## tetragonal InNi3 (I4/mmm, #139), (100) surface plane, 3.8 Å thick film
PBEsol results
work function Φ: 4.57 eV

## tetragonal MoTa (P4/nmm, #129), (100) surface plane, 6.4 Å thick film
PBEsol results
work function Φ: 4.07 eV

## WTaAs3 (C2/m), (100) surface, 11.0 Å film
r2SCAN+SOC results
work function Φ: 4.95 eV

## monoclinic SnZrS3Se (Cm, #8), freestanding sheet, 1-layer slab
rev-vdW-DF2 results
remark: doubtful
work function Φ: 6.37 eV

## hexagonal Zn6Mg6Ca (P6/mmm, #191), (10-11) surface plane, 12.6 Å thick film
r2SCAN+D3(BJ)-ATM results
work function Φ: 3.86 eV

## Ir6NiGa5, (001) film, about 13 Å thick ({110} on the underlying cubic axes), with Cd for the outermost Ga
r2SCAN results
remark: doubtful
work function Φ: 4.82 eV

## monoclinic Al3Nb2 (C2/m, #12), (100) surface plane, 10.4 Å thick film
MS1 results
work function Φ: 4.02 eV

## orthorhombic IrV2Ti (Ama2, #40), (110) surface plane, 3.9 Å thick film
r2SCAN results
work function Φ: 3.79 eV

## cubic PbTe2 (Pa-3, #205), (001) surface plane, 3.8 Å thick film
WC results
work function Φ: 4.01 eV

## Cu8Sn (I4/mmm), (001) surface, 5.6 Å film
HISS results
remark: doubtful
work function Φ: 4.29 eV

## RuIr2NiAl4 (P4mm), (110) surface, 6.3 Å film
PBEsol results
work function Φ: 4.99 eV

## trigonal Pd2Co3Fe (P3m1, #156), (11-20) surface plane, 5.2 Å thick film
LDA results
work function Φ: 4.64 eV

## tetragonal MgSr4Ba5 (P4/mmm, #123), (110) surface plane, 9.2 Å thick film
PBEsol results
work function Φ: 2.50 eV

## orthorhombic CoPd2K2S4 (Fmmm, #69), (110) surface plane, 7.9 Å thick film
PBEsol results
work function Φ: 4.30 eV

## tetragonal ZnPt2SrGe (I-4m2, #119), (100) surface plane, 4.3 Å thick film
PBEsol results
remark: doubtful
work function Φ: 3.56 eV

## rhombohedral NiPdF2 (R-3m, #166), (11-20) surface plane, 7.1 Å thick film
BLYP results
work function Φ: 3.95 eV

## MgCu2Zn4 (R-3m), (0001) surface, 6.2 Å film
HSE06 results
work function Φ: 4.13 eV

## LaAuAs, (11-20) film, about 9 Å thick (on the ordered crystal's own axes), with Ag for the outermost Au
rMGGAC results
work function Φ: 3.73 eV

## orthorhombic Nb2Hf2CN2 (Imm2, #44), (100) surface plane, 11.0 Å thick film
HSE03 results
work function Φ: 2.97 eV

## Ti2CoGa (P4/mmm), (110) surface, 7.8 Å film
r2SCAN results
work function Φ: 4.23 eV

## Y2PdAuAl4 (Amm2), (010) surface, 8.7 Å film
PBEsol results
work function Φ: 4.08 eV

## tetragonal Pd2La3Si2N3 (I4/mmm, #139), (100) surface plane, 5.8 Å thick film
HSE06 results
work function Φ: 2.66 eV

## rhombohedral SnCdSeTe (R3m, #160), freestanding sheet, 3L
vdW-DF-C09 results
remark: doubtful
work function Φ: 4.57 eV

## rhombohedral Al2Pt4LaMg (R-3m, #166), (11-20) surface plane, 8.6 Å thick film
r2SCAN results
work function Φ: 4.16 eV